Compound; Symmetry; Case; expt.; Theory; Remark; Result
TaNbP₂; P6̄m2, no. 187; -; -; PET-MAD-S 1.6 (machine-learned potential); -; "Hill-averaged shear modulus G_H 114.9 GPa; Hill-averaged Young's modulus 281.1 GPa; elastic constant C11 261.3 GPa; elastic constant C12 92.34 GPa; elastic constant C13 120.7 GPa; elastic constant C33 362.4 GPa"
Co₃Ni₂Si₁₀; C2/m, no. 12; -; -; GFN1-xTB (tight binding); without LO-TO splitting; highest optical phonon frequency at Γ 359 1/cm
HfTi₃O₈; P2, no. 3; -; -; DFT (PBEsol); -; hole conductivity effective mass (directional harmonic mean) 1.983 m_0
Li₄SrSe₂I₂; P4/mmm, no. 123; under uniaxial strain of -2% in the [110] direction; -; DFT (PBEsol); -; mean transverse strain ε_trans 0.533 %
YSc₂InN₄; I4̄m2, no. 119; biaxially strained by +2% in the (001) plane; -; hybrid DFT (HSE06); -; theoretical E_g (direct) 1.873 eV
HfSn₃O₈; P4̄2m, no. 111; -; -; DFT (PBEsol); -; conduction-band effective mass 0.23 m_0
GeSi₄C₄Sn; P3m1, no. 156; -; -; GFN1-xTB (tight binding); -; lowest q = 0 optical phonon frequency ν_opt (minus sign if imaginary) 22.12 1/cm
GeSSe; -; sheet, +1% biaxial strain in its plane; -; LAK; doubtful; conduction band minimum below the vacuum level 5.9 eV
CrFeGa₂; P4/mmm, no. 123; -; -; DFT (PBE); -; magnetic moment per atom 0.0 μ_B/atom
Lu₂Ge₂O₅; P3̄m1, no. 164; -; -; SevenNet-0 (machine-learned potential); doubtful: it includes the strain energy of another functional's geometry; formation energy -2.2 eV atom⁻¹
Pb₂ZrHfO₆; P4/mmm, no. 123; at 3 gigapascals; -; PET-OMAD-S (machine-learned potential); -; atomic volume 14 Å³ per atom
GeSi₂; C2/c, no. 15; biaxially strained by -3.6% in the (001) plane; -; DFT (PBE); -; "longest Si–X distance (X = first-shell neighbor) 2.422 Å; ε_zz (z normal to the (001) plane) 1.260 %"
zinc-blende BeS; F-43m; -2% uniaxial strain along [001]; -; PBEsol+D3(BJ)-ATM; -; conduction-band effective mass 0.36 m_0
In₄CN₃; Pm3̄m, no. 221; -; -; DFT (PBEsol); -; formation energy 0.5 eV atom⁻¹
TiWC; P3m1, no. 156; -; -; rev-vdW-DF2; -; "DOS within ~0.2 eV of E_F 0.323 states/eV per atom; average Fermi velocity 2.251 10⁵ m/s"
Ba2TiSnO6; P4/mmm; +4.5% biaxial strain in the (001) plane; -; PET-OMat-S (machine-learned potential); -; "strain energy per atom 43.24 meV per atom; ⟨σ_∥⟩ (tension positive) 10.14 GPa"
zinc blende AlP; F4̄3m, no. 216; biaxially strained by +1.5% in the (001) plane; unstrained AlP (zincblende, F-43m): smallest direct gap 3.62 eV (298 K); hybrid DFT (HSE06); -; theoretical E_g (direct) 3.802 eV
BaCaTi₂O₆; P4mm, no. 99; -; -; r2SCAN+rVV10; -; lowest q = 0 optical phonon frequency ν_opt (minus sign if imaginary) 65.78 1/cm
Pb₂TiSnO₆; Amm2, no. 38; [010], [001] shear strain component = +3.6%; -; SevenNet-0 (machine-learned potential); -; "strain energy per atom 2.888 meV per atom; τ 1.881 GPa"
B₂NP; P4̄m2, no. 115; -; -; r2SCAN+rVV10; -; atomic volume 9 Å³ per atom
Heusler MnPd2Ge; Fm-3m; -; saturation moment per atom 0.8 μB; DFT (PBEsol); -; magnetic moment per atom 1.0 μ_B/atom
Ti₂AgCu; P4mm, no. 99; -; -; DFT (PBE); -; Debye characteristic temperature from elastic data 370.0 K
SiSn; Pmm2, no. 25; -; -; GFN1-xTB (tight binding); without LO-TO splitting; highest optical phonon frequency at Γ 448 1/cm
CoNi3B2; Fmm2; -; -; DFT (PBE); -; atomic volume 9 Å³ per atom
YCr₆Ge₆; P6/mmm, no. 191; under uniaxial strain of -0.5% in the [0001] direction; -; DFT (PBEsol); -; mean transverse strain ε_trans 0.108 %
Al₄P₂AsSb; Cm, no. 8; uniaxially strained by +3% along [010], zero transverse strain; -; PBE0@PBE; -; theoretical E_g (direct) 2.292 eV
CaCd₂; Imma, no. 74; -; -; WC; -; atomic volume 25 Å³ per atom
BiSbSeTe2; -; sheet; -; HSE06@PBE; -; theoretical bandgap energy 1.4 eV
CaTi₄S₈; R3̄m, no. 166; under uniaxial strain of -2% in the [112̄0] direction; -; PET-OMat-S (machine-learned potential); -; "strain energy per atom 2.882 meV per atom; uniaxial tensile stress (negative in compression) -2.214 GPa"
WP; P6̄m2, no. 187; lattice fixed to that of NbP; -; DFT (PBEsol); without LO-TO splitting; highest optical phonon frequency at Γ 351 1/cm
beta-Si₃N₄; P6₃/m, no. 176; at 9 gigapascals; Si3N4 (β, P63/m) at ambient pressure: static permittivity 7.9 (ceramic, 298 K); DFT (PBEsol); -; static dielectric constant 8
TaW2MoSe8; Pmm2; +2% biaxial strain in the (010) plane, other dimensions held; -; rev-vdW-DF2; doubtful; DOS within ~0.4 eV of E_F 0.251 states/eV per atom